Simulation summary

- HfSnSe2Te2, two-dimensional crystal, +1.5% equibiaxial in-plane strain: DFT-r2SCAN computed band gap Eg 0.00 eV
- WMoSeS2Te, two-dimensional crystal, uniaxial Δa/a0 = -0.8%, with a the shortest lattice vector: DFT-PBEsol (remark: doubtful) IP 5.97 eV
- HfNbNO3 (P21): DFT-r2SCAN atomic volume 11.1 Å³/atom
- C15 ScAl2 (Fd-3m): PET-OMat-S (machine-learned potential) isotropic aggregate VP 7.810 km s⁻¹, polycrystalline shear wave velocity 4.889 km s⁻¹, θD from the mean sound velocity 609.4 K
- vanadium tungsten nitride VWN2 (R-3m), in the unit cell of TiWN2: DFT-PBE net spin moment 0.31 μ_B/atom
- Al4P3As (Amm2): DFT-PBEsol harmonic average of the effective mass of holes over crystal directions 0.298 mₑ
- magnesium zinc oxide Mg3ZnO4 (R-3m), uniaxially strained by -0.5% along [11-20]: MACE-MPA-0 (machine-learned potential) lowest zone-centre optic mode frequency (negative when imaginary) 113.3 1/cm
- scandium indium gallium oxide Sc2InGaO6 (P-3m1): DFT-PBEsol length of lattice vector a 3.360 Å, length of lattice vector c 12.38 Å, theoretical density 5.082 g cm⁻³, ⟨dNN⟩ 2.057 Å, shortest O–neighbor distance in the first coordination shell 1.940 Å, maximum first-shell bond length around oxygen 2.210 Å
- silver zinc indium selenide AgZn2InSe4 (I-42m): DFT-PBE (remark: doubtful: it includes the strain energy of another functional's geometry) formation energy -0.53 eV per atom
- magnesium cadmium zinc oxide MgCd2Zn3O6 (C222), biaxial ε∥ = +0.5%, (010) plane: DFT-PBE length of lattice vector a 4.824 Å, length of lattice vector b 14.23 Å, length of lattice vector c 4.819 Å, theoretical density 5.433 g cm⁻³, ⟨dNN⟩ 2.042 Å, shortest Zn–neighbor distance in the first coordination shell 2.016 Å
- calcium lead zirconium oxide CaPbZr2O6 (Amm2): SevenNet-0 (machine-learned potential) bulk modulus B 100 GPa
- WNbS2Se2 (P3m1): GFN1-xTB (tight binding) (remark: doubtful: it relaxed to a cell whose proportions differ from the given one's by over 8%) second-order elastic constant C33 108.5 GPa, second-order elastic constant C44 4.56 GPa, ν (Hill average) 0.328
- GeSiO4 (P21), biaxial ε∥ = -0.8%, (001) plane: DFT-PBEsol atomic volume 14.5 Å³/atom
- Ge2SbSe2I3 (Cmcm): r2SCAN+rVV10 computed direct gap Eg,dir 1.149 eV
- indium aluminum arsenide In2AlAs3 (P3m1): SevenNet-0 (machine-learned potential) G_VRH 21.01 GPa, polycrystalline Young's modulus (Hill) 55.23 GPa, second-order elastic constant C11 82.61 GPa, second-order elastic constant C12 37.14 GPa, second-order elastic constant C13 31.74 GPa, second-order elastic constant C33 80.35 GPa
- aluminum nitride AlN (P-6m2): GW (G₀W₀@PBEsol) computed band gap Eg 3.05 eV [expt.: AlN (wurtzite, P63mc): band gap = 6.2 eV (300 K, direct)]
- intermetallic Ni3Pd (Pmm2): DFT (LDA) formation energy 0.09 eV per atom
- MgZnSiO4 (I212121): DFT-PBEsol electron effective mass m* 0.37 mₑ
- rhenium molybdenum oxide ReMo3O12 (Pm): rVV10 D(E) averaged from about 0.4 eV below to about 0.4 eV above EF 0.111 states/eV per atom
- intermetallic Co4Mn3Al (Im-3m): MACE-MPA-0 (machine-learned potential) lowest zone-centre optic mode frequency (negative when imaginary) 145.7 1/cm
- intermetallic Ru2Ir2Co (R3m): PET-OMat-S (machine-learned potential) G_VRH 177.1 GPa, polycrystalline Young's modulus (Hill) 438.0 GPa, second-order elastic constant C11 557.1 GPa, second-order elastic constant C12 162.5 GPa, second-order elastic constant C13 123.7 GPa, second-order elastic constant C33 561.9 GPa
- K4SbTaO6 (P3), uniaxially strained by -4.5% along [0001]: DFT-r2SCAN atomic volume 16.5 Å³/atom
- intermetallic Ag5CuIn2 (Pmm2), +1.8% shear, axes [100] and [001]: SevenNet-0 (machine-learned potential) strain energy per atom 0.180 meV per atom, τ_shear 0.178 GPa
- ZrSi6C4Ge3 (R3m): DFT-PBE theoretical density 4.199 g cm⁻³, ⟨dNN⟩ 2.088 Å, length of lattice vector a 3.076 Å, length of lattice vector c 76.09 Å, ⟨dNN⟩ (Zr site, 10-fold coordination) 2.978 Å